Calculated properties

crystal, symmetry, system, functional, result
In₃Te₄, #166, -, r²SCAN, density of states within about 0.4 eV of the Fermi level 0.220 states/eV per atom
CdHgTe₅Zn₃, #160, "(112̄0) slab, thickness t = 6.6 Å", r²SCAN, surface energy 0.26 J/m²